Simulation summary

[HSE06-D3//r²SCAN+rVV10] atomic H adsorbed on Ge(100)-(2×1), with one SH and one H on each dimer, and every SH on the same side of the row, coverage 0.78 per nm² (remark: not checked against measurements; a bond of the surface opens): ΔE_ads (negative means binding) = -1.46 eV, binding energy relative to ½ H₂ (negative = more stable than ½ H₂) = 0.80 eV
[rev-vdW-DF2//r²SCAN+rVV10] AlMe3 adsorbed on hydroxylated anatase TiO2(001), with 4.7 terminal OH per nm², intact molecule, surface coverage 0.78 nm^-2 (remark: not checked against measurements; the real surface's reconstruction is left out; counts from the monomer, though the vapour can be largely dimers; at best metastable, as a reacted form is lower in r2SCAN+rVV10): ΔE_ads (negative means binding) = -1.16 eV
[r²SCAN+rVV10] SiHCl₃ adsorbed on a freestanding graphene sheet, intact molecule, surface coverage 0.77 nm^-2 (remark: not checked against measurements): ΔE_ads (negative means binding) = -0.37 eV
[ωB97M-V//r²SCAN+rVV10] hexafluoroacetylacetone (enol) adsorbed on a free monolayer of MoS2, intact molecule, surface coverage 0.72 nm^-2 (remark: not checked against measurements): ΔE_ads (negative means binding) = -0.66 eV
[rev-vdW-DF2//r²SCAN+rVV10] SiH2(NMe2)2 adsorbed on α-quartz SiO2(0001) with 9.7 geminal silanols per nm², coverage 0.70 per nm², intact (remark: the same calculation in r2SCAN+rVV10 missed its lab check): ΔE_ads (negative means binding) = -0.60 eV
[ωB97M-V//r²SCAN+rVV10] HNMe2 adsorbed on bare monoclinic HfO2(-111), coverage 0.76 per nm², intact: ΔE_ads (negative means binding) = -1.74 eV
[ωB97M-V//r²SCAN+rVV10] BuPO3H2 adsorbed on Si(100)-(2×1), with one H on each dimer atom, intact molecule, surface coverage 0.42 nm^-2 (remark: not checked against measurements): ΔE_ads (negative means binding) = -0.80 eV
[r²SCAN+rVV10] AlMe2Cl adsorbed on 4H-SiC(0001), with one H on each top Si atom, intact molecule, surface coverage 1.02 nm^-2 (remark: not checked against measurements; counts from the monomer, though the vapour can be largely dimers): ΔE_ads (negative means binding) = -0.38 eV
[rev-vdW-DF2] CH3CHNCH3 adsorbed on Al/Sc-terminated Al3Sc(111) (remark: this method missed its lab check): binding energy to the surface (negative if bound) = -1.78 eV, formation energy (gas-phase references: CH₄, NH₃, H₂) = 1.68 eV
[RPBE-D3//r²SCAN+rVV10] F₂ adsorbed on the bare a-InGaZnO₄ surface (a = amorphous), intact molecule, surface coverage 0.86 nm^-2 (remark: not checked against measurements; one small patch, and a learned potential made the glass; at best metastable, as a reacted form is lower in r2SCAN+rVV10): ΔE_ads (negative means binding) = -0.05 eV
[ωB97M-V//r²SCAN+rVV10] imidazole adsorbed on hydroxylated α-Al2O3(0001), with 15.3 bridging OH per nm², intact molecule, surface coverage 0.73 nm^-2 (remark: not checked against measurements): ΔE_ads (negative means binding) = -0.71 eV
[r²SCAN+rVV10//rev-vdW-DF2] CH₃NC(CH₃)NCH₂/RuSi(110) (CsCl-type, Ru/Si-terminated) (remark: the same calculation in rev-vdW-DF2 missed its lab check): binding energy to the surface (negative if bound) = -2.47 eV, formation energy (gas-phase references: CH₄, NH₃, H₂) = 4.45 eV
[r²SCAN+rVV10] TiBr₄ on the bare cobalt (0001) surface, intact molecule, surface coverage 1.19 nm^-2 (remark: this method missed its lab check): ΔE_ads (negative means binding) = -3.35 eV
[RPBE//rev-vdW-DF2] Ni(CO)₄ on Ni-terminated δ-Ni₂Si(100), axes b < a < c (remark: the same calculation in rev-vdW-DF2 missed its lab check; some starts fell apart, so it may be short-lived): binding energy to the surface (negative if bound) = -0.99 eV, ΔE_f [Ni(s), CH₄(g), H₂O(g), H₂(g) reference] = 7.23 eV
[RPBE//rev-vdW-DF2] O₂(ads) on the mixed Sc–Si termination of ScSi(010) (unit cell edges c < a < b) (remark: the same calculation in rev-vdW-DF2 missed its lab check; the program warned about an electronic state): binding energy to the surface (negative if bound) = -3.43 eV, formation energy referenced to gas-phase H₂O and H₂ = 1.29 eV
[HSE06-D3//r²SCAN+rVV10] Hf(OMe)4 adsorbed on bare Cu2O(111), coverage 0.81 per nm², intact (remark: not checked against measurements; counts from the monomer, though the vapour can be largely dimers): ΔE_ads (negative means binding) = -3.67 eV